Calculated properties

Task: estimate the binary-encounter-Bethe (BEB) theory on G0W0 levels//ωB97X-D3(BJ) result for gaseous ZrF2Cl (name: chlorodifluorozirconium) (remark: not checked against measurements).
Answer: total electron-impact ionization cross section Q_ion(10 eV) 0.218 Å², total electron-impact ionization cross section Q_ion(12 eV) 0.434 Å², total electron-impact ionization cross section Q_ion(15 eV) 1.32 Å², total electron-impact ionization cross section Q_ion(20 eV) 3.47 Å², total electron-impact ionization cross section Q_ion(30 eV) 6.43 Å² and total electron-impact ionization cross section Q_ion(50 eV) 9.04 Å²

Task: estimate the HSE06 on r2SCAN geometries result for an interstitial Bi atom in amorphous hydrogenated silicon nitride, a-SiN:H, containing 20 at.% H (E_F at midgap) (remark: not checked against measurements; the glass is a bond-switching model; no lower charge was tried).
Answer: lowest-energy charge state 0.00 e

Task: estimate the RPBE//rev-vdW-DF2 result for Co(tmeda)Cl2 adsorbed on Si-terminated CoSi2(111) precovered with 5.4 CH3 per nm² (1.49 nm² cell, tmeda: tetramethylethylenediamine) (remark: the same calculation in rev-vdW-DF2 missed its lab check on clean surfaces; the surface itself rearranges; an adsorbed state may be short-lived; the clean surface was searched harder than the layer).
Answer: shift in adsorption energy vs. the clean surface (positive if weaker) 0.39 eV

Q: What does PBEsol on HSE06 geometries give for a lanthanum–zirconium defect pair (La_Al–Zr_Al) in α-Al2O3 (charge -1, spin 1, about C1 symmetry, nucleus: O with 2 Al at 1.72 to 1.80 Å, 1 Zr at 2.13 Å and 1 La at 2.16 Å, 2.13 Å from the atom with the most spin)?
A: The ¹⁷O isotropic hyperfine coupling constant is 2.71 MHz, the anisotropic part b of the ¹⁷O hyperfine interaction (A∥ = a_iso + 2b) is 1.03 MHz, the ¹⁷O quadrupolar coupling constant C_Q is 3.08 MHz and the spin density integrated over the atom's Voronoi cell is 0.079 electrons.